Computed values

compound  space group  case  method  remark  result
tetragonal HfPd9Zn2  P4/mmm, No. 123  point defect Au_Pd (site 3 of 4), sublattice concentration 1/18  PBEsol  -  density of states within about 0.4 eV of the Fermi level 0.748 states/eV per atom
tetragonal CrIrTi2  P4/mmm, No. 123  point defect Pt_Ir, sublattice concentration 1/8  vdW-DF2  doubtful: it includes the strain energy of another functional's geometry  substitution energy -0.18 eV
Pd2AgSe4  Fd-3m  neutral Ag-on-Se antisite, 56-atom cell, from the pure elements  HSE06  doubtful: it includes the strain energy of another functional's geometry  formation energy 0.53 eV
triclinic La2O9W2  -  point defect Cd_La (site 2 of 2), sublattice concentration 1/4  WC  doubtful: it includes the strain energy of another functional's geometry  substitution energy 9.00 eV
tetragonal AuPdZr2  P4/mmm, No. 123  point defect Cu_Au, sublattice concentration 1/8  PBEsol  -  density of states within about 0.4 eV of the Fermi level 0.973 states/eV per atom
Au8Al  C2/m  -  r2SCAN  -  density of states within about 0.2 eV of the Fermi level 0.273 states/eV per atom
orthorhombic Ag3Au8In2  Cmmm, No. 65  -  PBEsol  -  lattice constant a 7.705 Å; lattice constant b 16.79 Å; lattice constant c 3.916 Å; density 13.96 g/cm³; mean distance to the nearest neighbour 2.768 Å; shortest distance between two atoms 2.725 Å
orthorhombic AsOY  Imm2, No. 44  -  SevenNet-l3i5 (machine-learned potential)  -  shear modulus (Hill average) 38.70 GPa; Young's modulus (Hill average) 101.2 GPa; Poisson's ratio (Hill average) 0.307; longitudinal speed of sound in a polycrystal 5.127 km/s; transverse speed of sound in a polycrystal 2.706 km/s; elastic Debye temperature 338.5 K
CaPtGa  P-6m2  neutral Ga-on-Ca antisite, 36-atom cell  HISS  -  density of states within about 0.4 eV of the Fermi level 0.411 states/eV per atom
YMnVSi2  I-4m2  (100) surface, 5.7 Å film  PBEsol+DMFT  -  largest lasting moment of a d shell in the paramagnet 2.321 μB; largest instantaneous moment of a d shell 2.868 μB
tetragonal CMg2Ni4  I4_1/amd, No. 141  -  PBEsol  -  formation energy -0.18 eV per atom
Ta4VN5  P-6m2  Bi substituting for V, 1 in 4  PBEsol+DMFT  -  largest lasting moment of a d shell in the paramagnet 0.321 μB; largest instantaneous moment of a d shell 1.768 μB
orthorhombic Cl4Li2Mg  Cmmm, No. 65  point defect Ca_Mg, sublattice concentration 1/4  HSE06  doubtful: it includes the strain energy of another functional's geometry  substitution energy -1.25 eV
PtS6V2  -  point defect W_V in a sheet, sublattice concentration 1/6  HSE06  doubtful  work function 5.37 eV
monoclinic AlAs2Ga2P  Cm, No. 8  -  DD-r2SCANH  -  computed widest gap near the Fermi level 2.121 eV; computed gap between filled and empty levels 2.121 eV
CrIr3  Pmmn  neutral Ir vacancy (site 1 of 2), 32-atom cell  mBEEF  -  density of states within about 0.4 eV of the Fermi level 0.832 states/eV per atom; spin polarisation near the Fermi level 18.52 %; net spin moment of the cell 7.384 μB; largest spin moment on one atom 2.079 μB
tetragonal zinc diarsenide  I4_122, No. 98  -  r2SCAN  -  lattice constant a 7.652 Å; lattice constant c 4.404 Å
tetragonal TaZn8(1 0 0)  I4/mmm, No. 139  8.2-Å-thick slab  HISS  doubtful: it includes the strain energy of another functional's geometry  surface energy 0.94 J/m²
AlHf5Pb2  -  (101)-oriented slab, t ≈ 7 Å, outermost Pb atoms replaced with Bi  TM  -  density of states within about 0.2 eV of the Fermi level 0.947 states/eV per atom
MoNbSe4  -  point defect V_Mo^× in a sheet, supercell size: 36 atoms  HSE06  -  density of states within about 0.4 eV of the Fermi level 0.314 states/eV per atom
monoclinic ordered Ta0.5Nb0.5As1.25P0.75  Cm, No. 8  point defect As_Ta^× (next to 4 As, 1 Nb, 4 P and 2 Ta), 36 atoms per supercell, pure elements as reference  optPBE-vdW  -  formation energy 4.03 eV
La3BiSe2  P-3m1  I substituting for Se, 1 in 8  PET-OMAD-S (machine-learned potential)  -  substitution energy 1.53 eV
monoclinic In5Sn2  C2/m, No. 12  point defect H_i^×, 28-atom supercell, In-rich conditions  PBEsol  -  formation energy 0.75 eV
trigonal SSe5Sn2Ta  P3m1, No. 156  point defect V_Se^× (site 4 of 5), 36 atoms per supercell, pure elements as reference  rVV10  -  formation energy 1.01 eV